Crystal & Symmetry & System & Functional & Remark & Result \\
\hline
LaMnAl11 & P-1 & Ni substituting for Al (next to 10 Al), 1 in 22 & r²SCAN & - & cell parameter a 5.172 angstrom; length of lattice vector b 6.884 angstrom; c-axis length 6.943 angstrom; average distance from the impurity site to the 10 nearest atoms 2.657 angstrom; change in cell volume per atom -2.660 % \\
SbSeCl & C2/m & - & r2SCAN+D3(BJ) & - & hole effective mass m$_{h}$* harmonically averaged over directions 0.546 m₀ \\
Co$_{3}$C$_{2}$Se$_{2}$O$_{10}$ & C2/m & - & PBEsol0 & - & calculated largest energy gap near the Fermi level 4.180 eV; calculated energy separation between the highest filled and lowest empty states 4.180 eV; maximum spin magnetic moment on a single atom 2.698 μ_B \\
Ba$_{3}$Sn$_{2}$BiO$_{9}$ & P$\bar{3}$m1 & neutral Ba vacancy (site 2 of 2), 30-atom supercell, elemental reference states & r2SCAN+SOC & doubtful: it includes the strain energy of another functional's geometry & E$_{form}$ 8.0 eV \\
Nb$_{2}$MoRu & P4/mmm & neutral Mo vacancy, 32-atom supercell, elemental reference states & r²SCAN & - & E$_{form}$ 2.3 eV \\
Mg$_{7}$CuO$_{8}$ & P4/mmm & neutral Mg vacancy (site 2 of 4), 64-atom supercell & HISS & - & near-Fermi-level density of states (DOS, window half-width ≈ 0.4 eV) 0.104 states/eV per atom \\
Hf$_{4}$IrAu(110) & P4/mmm & d$_{slab}$ = 4.6 Å & HSE06 & - & near-Fermi-level density of states (DOS, window half-width ≈ 0.2 eV) 0.710 states/eV per atom \\
La2AgIr3Ge4 & C222 & neutral La interstitial, 30-atom cell & r²SCAN & - & near-Fermi-level density of states (DOS, window half-width ≈ 0.4 eV) 0.516 states/eV per atom \\
InGa$_{3}$Se$_{3}$S & R3m & neutral Ga on the Se site (site 1 of 3), 32-atom supercell & r2SCAN+D3(BJ) & - & mean radial displacement of the defect's first coordination shell (positive outward) 0.098 angstrom; largest host-atom relaxation distance 0.139 angstrom \\
HMgOF & Pmn21 & - & LDA & - & CBM effective mass 0.45 m₀ \\
La$_{2}$Cu$_{3}$Si(10$\bar{1}$0) & P6$_{3}$/mmc & d$_{slab}$ = 9.5 Å & vdW-DF-cx & - & workfunction 1.7 eV \\
Ag9Cu & P4/m & (101) surface, 6.8 Å film & HSE12 & doubtful & workfunction 4.0 eV \\
MgFePO$_{5}$ & P1 & - & LDA & - & calculated energy separation between the highest filled and lowest empty states 0.299 eV \\
AgCu$_{6}$(11$\bar{2}$0) & R$\bar{3}$ & d$_{slab}$ = 10.2 Å & r²SCAN & - & surface energy 1.6 J m-2 \\
Lu$_{4}$V$_{4}$SeO$_{15}$ & P1 & - & DD-RSH-CAM & - & calculated largest energy gap near the Fermi level 2.985 eV; calculated energy separation between the highest filled and lowest empty states 2.985 eV \\
Ag$_{4}$Au$_{4}$Sn & Imm2 & - & vdW-DF2 & - & mean atomic volume 21 A^3/atom \\
Sr$_{2}$P(11$\bar{2}$0) & R$\bar{3}$m & d$_{slab}$ = 8.8 Å & MS-B86bl & doubtful: the gap is so narrow that the bands may be crossed or inverted & calculated E$_{g}$ (direct) 0.352 eV \\
ordered Mg$_{0.5}$Zn$_{1.5}$Rh(010) & P2$_{1}$/m & d$_{slab}$ = 8.1 Å & PBEsol & - & near-Fermi-level density of states (DOS, window half-width ≈ 0.2 eV) 0.475 states/eV per atom \\
CaIn$_{6}$Sn & P4/mmm & neutral Ca vacancy, 32-atom supercell & HSE06 & doubtful & near-Fermi-level density of states (DOS, window half-width ≈ 0.4 eV) 0.381 states/eV per atom \\
Co2Ge & Pnma & - & r²SCAN & - & net magnetic moment μ 0.6 μB per atom \\
Ta$_{2}$Ti$_{3}$C$_{5}$(001) & Immm & d$_{slab}$ = 7.7 Å & r2SCAN+D3(BJ)-ATM & - & near-Fermi-level density of states (DOS, window half-width ≈ 0.2 eV) 0.333 states/eV per atom \\
SrCoRh$_{4}$P$_{2}$ & Immm & - & PBEsol & - & near-Fermi-level density of states (DOS, window half-width ≈ 0.4 eV) 0.737 states/eV per atom; G$_{Hill}$ 74.28 GPa; Hill-averaged Young's modulus 195.6 GPa; maximum phonon frequency at Γ (simulation cell) 432.3 cm⁻¹; excess enthalpy over a mechanical mixture of Immm SrRh$_{5}$P$_{2}$ and Immm SrCo$_{5}$P$_{2}$ -5.102 meV per atom; Poisson's ratio (Hill) 0.317 \\
Y$_{2}$Au$_{3}$Ga$_{4}$Al & C222 & Hf atom occupying an Y lattice site, site fraction 1/6 & r2SCAN+SOC & doubtful: it includes the strain energy of another functional's geometry & substitutional energy 2.0 eV \\
ZrPd$_{6}$Zn & P4/mmm & neutral Zr vacancy, 32-atom supercell & optPBE-vdW & - & near-Fermi-level density of states (DOS, window half-width ≈ 0.4 eV) 0.785 states/eV per atom \\
Y$_{4}$Au$_{3}$Zn & P4/mmm & Mg atom occupying a Zn lattice site, site fraction 1/4 & r²SCAN & - & cell parameter a 3.595 angstrom; c-axis length 14.32 angstrom; average distance from the impurity site to the 14 nearest atoms 3.317 angstrom; change in cell volume per atom 1.000 % \\
Co2Ni & I4/mmm & - & MEAM (force field) & - & B$_{0}$ 200 GPa \\
NaSnGaF$_{6}$ & P312 & neutral interstitial F, 27-atom supercell & HSE06 & - & calculated largest energy gap near the Fermi level 2.503 eV; calculated energy separation between the highest filled and lowest empty states 1.780 eV; total spin magnetic moment of the cell 1 μ_B; maximum spin magnetic moment on a single atom 0.229 μ_B \\
Sc$_{2}$IrAl(110) & P4/mmm & d$_{slab}$ = 4.7 Å & r²SCAN & - & average nearest-neighbor distance ⟨d$_{NN}$⟩ 2.711 angstrom; vertical distance between the film's topmost and bottommost nuclei 2.429 angstrom; shortest interatomic distance 2.638 angstrom \\
TaNbO$_{5}$ & P2$_{1}$/m & - & HSE06@PBE & - & calculated band gap 4.1 eV \\
NbMoN & P3m1 & - & PBEsol & - & mean atomic volume 13 A^3/atom \\
NpIrSn & P-62m & Bi substituting for Sn, 1 in 9 & SevenNet-0 (machine-learned potential) & - & substitutional energy 0.4 eV \\
Ga$_{5}$Sb$_{3}$Se$_{3}$ & Pmm2 & - & r²SCAN & - & heat of formation -0.4 eV per atom \\